DFT results

- La3SbTe2 (space group Immm): LDA density of states within about 0.2 eV of the Fermi level 0.592 states/eV per atom
- Bi$_{2}$Sc$_{3}$Se (space group Immm, No. 71): r2SCAN+SOC density of states within about 0.2 eV of the Fermi level 0.430 states/eV per atom
- HgTa$_{3}$ (space group Pm$\bar{3}$n, No. 223): HISS density of states within about 0.2 eV of the Fermi level 1.205 states/eV per atom
- La$_{5}$Te (space group P4/mmm, No. 123): r²SCAN density of states within about 0.2 eV of the Fermi level 1.206 states/eV per atom, Drude plasma energy (mean over directions) 3.043 eV, Drude plasma energy (in the basal plane) 3.087 eV, Drude plasma energy (along c) 2.953 eV, resistivity times mean free path, ρλ (mean over directions) 17.26 10⁻¹⁶ Ω m², resistivity times mean free path, ρλ (in the basal plane) 15.76 10⁻¹⁶ Ω m²
- ZnZr2Sn (space group I4/mmm), on the lattice of MgZr2Sn: r²SCAN density of states within about 0.2 eV of the Fermi level 0.580 states/eV per atom, mean Fermi velocity 4.887 10⁵ m/s, Drude plasma energy (mean over directions) 4.497 eV, Drude plasma energy (in the basal plane) 4.865 eV, Drude plasma energy (along c) 3.653 eV, resistivity times mean free path, ρλ (mean over directions) 13.53 10⁻¹⁶ Ω m²
- Ga$_{4}$Pt$_{3}$Ba (space group P4/mmm, No. 123): LDA density of states within about 0.2 eV of the Fermi level 0.464 states/eV per atom
- Pd$_{4}$Se (space group P$\bar{4}$2$_{1}$c, No. 114), (001) plane strained biaxially by -2%: GGA-PBEsol density of states within about 0.2 eV of the Fermi level 0.442 states/eV per atom, energy relative to the unstrained cell 5.670 meV/atom, mean in-plane stress, positive in tension -2.794 GPa
- In$_{3}$RhPd$_{2}$ (space group P$\bar{3}$m1, No. 164): LDA density of states within about 0.2 eV of the Fermi level 0.467 states/eV per atom
- Au$_{2}$Mo$_{3}$V$_{3}$ (space group R32, No. 155), same cell size and shape as V$_{3}$Mo$_{3}$Ni$_{2}$: GGA-PBEsol density of states within about 0.2 eV of the Fermi level 1.208 states/eV per atom
- TiW$_{2}$Ta (space group Imm2, No. 44): r²SCAN density of states within about 0.2 eV of the Fermi level 0.865 states/eV per atom, mean Fermi velocity 4.307 10⁵ m/s
- BaCoRhGe2 (space group I-4m2): vdW-DF3-opt1 density of states within about 0.2 eV of the Fermi level 0.327 states/eV per atom
- Lu$_{3}$MgC (space group Pm$\bar{3}$m, No. 221): GGA-PBEsol density of states within about 0.2 eV of the Fermi level 1.222 states/eV per atom, shear modulus (Hill average) 40.69 GPa, Young's modulus (Hill average) 103.6 GPa, elastic constant C11 113.4 GPa, elastic constant C12 57.71 GPa, elastic constant C44 52.45 GPa
- VAu (space group P4/nmm): LDA density of states within about 0.2 eV of the Fermi level 1.335 states/eV per atom, mean Fermi velocity 2.173 10⁵ m/s, spin polarisation near the Fermi level 5.89 %, largest spin moment on one atom 0.195 μB
- AgPt (space group Pm$\bar{3}$m, No. 221): LAK density of states within about 0.2 eV of the Fermi level 1.004 states/eV per atom, mean Fermi velocity 3.536 10⁵ m/s
- Mo$_{3}$S$_{2}$Se$_{4}$ (space group P$\bar{3}$m1, No. 164): rMGGAC density of states within about 0.2 eV of the Fermi level 0.384 states/eV per atom
- Ga$_{2}$Pt$_{2}$Rh (space group P$\bar{3}$m1, No. 164): r²SCAN density of states within about 0.2 eV of the Fermi level 0.211 states/eV per atom
- L12 Ru$_{3}$Nb, -1% [001] uniaxial strain: r²SCAN density of states within about 0.2 eV of the Fermi level 1.031 states/eV per atom, mean Fermi velocity 5.136 10⁵ m/s, energy relative to the unstrained cell 1.106 meV/atom, uniaxial stress, positive in tension -2.488 GPa
- Fe$_{2}$O$_{5}$ (space group C2/m, No. 12): r²SCAN (remark: not the ground state) density of states within about 0.2 eV of the Fermi level 0.248 states/eV per atom, spin polarisation near the Fermi level -66.96 %, largest spin moment on one atom 2.127 μB
- GaZnTiZr (space group I$\bar{4}$m2, No. 119): r2SCAN+SOC density of states within about 0.2 eV of the Fermi level 0.754 states/eV per atom, mean Fermi velocity 3.264 10⁵ m/s
- Rh3Ag (space group Cmmm), on the lattice of Pd3Ag: LDA density of states within about 0.2 eV of the Fermi level 1.798 states/eV per atom, mean Fermi velocity 2.938 10⁵ m/s
- A15 IrNb$_{3}$, (001) plane strained biaxially by +1%: vdW-DF3-opt1 density of states within about 0.2 eV of the Fermi level 0.707 states/eV per atom, energy relative to the unstrained cell 4.682 meV/atom, mean in-plane stress, positive in tension 4.783 GPa
- Al$_{2}$In$_{3}$P$_{4}$Sb (space group R3m, No. 160), (0001) plane strained biaxially by +3%: optB86b-vdW density of states within about 0.2 eV of the Fermi level 0.031 states/eV per atom
- rock-salt titanium monocarbide, +1.5% [001] uniaxial strain: HSE03 density of states within about 0.2 eV of the Fermi level 0.105 states/eV per atom, energy relative to the unstrained cell 3.237 meV/atom, uniaxial stress, positive in tension 6.901 GPa
- Au$_{3}$RhHf$_{2}$ (space group P4mm, No. 99), -0.5% [110] uniaxial strain: GGA-PBEsol density of states within about 0.2 eV of the Fermi level 0.455 states/eV per atom, energy relative to the unstrained cell 0.390 meV/atom, uniaxial stress, positive in tension -1.371 GPa